Ru [Fm-3m], Al on Ru's site at the intrinsic stacking fault on (111); PBEsol on rescaled r²SCAN geometries (VASP) (remark: not checked against measurements; the reference site may not be converged); segregation energy (on the site nearest the fault plane, negative if bound): 0.318 eV; segregation energy (on the lowest site near the fault, negative if bound): -0.080 eV
Hf [P63/mmc], Si on Hf's site at the I2 stacking fault on (0001); DFT (r2SCAN) (remark: not checked against measurements); segregation energy (on the site nearest the fault plane, negative if bound): -0.307 eV